Calculated properties

compound & case & functional & remark & perpendicular height above the outermost heavy atom of the adsorbate-free substrate [angstrom] \\
\hline
bare monoclinic HfO2(-111) & Hf atom (in C9H17HfN2; bonded to 2 N and 5 C, and to 3 O of the surface) of the adsorbed product of the step HfCp(NMe2)3 → Hf(C5H5)(NMe2)2* + NMe2*, coverage 0.76 per nm² & r²SCAN+rVV10 & the product may have lower forms & 1.2 \\
Ru(0001), with a quarter layer of O in hcp hollows (2×2) & N atom (in C6H18N3Sn; bonded to 2 C and Sn; N-C 1.45 Å, N-Sn 2.06 Å) of reacted Sn(NMe2)4 (split into C6H18N3Sn (on Ru) and C2H6N (on Ru)), coverage 0.99 per nm² & r²SCAN+rVV10 & other products may be lower & 3.1 \\